Simulation summary

* 4H-SiC (space group P63mc), S on C's site next to a vacancy of Si, 4H polytype, charge +1, spin 3/2, on the hexagonal site of Si and the quasi-cubic site of C, about Cs symmetry, nucleus: C with 4 Si at 1.88 to 1.90 Å, 2.91 Å from the atom with the most spin, mean of 2 alike: PBEsol on HSE06 geometries (remark: a state with opposed spins is lower; the ground state is unsure) isotropic HFCC for ¹³C 5.39 MHz, dipolar ¹³C hyperfine coupling constant T (A∥ = a$_{iso}$ + 2T) 1.63 MHz, integrated spin magnetization in the atom's Voronoi volume 0.045 electrons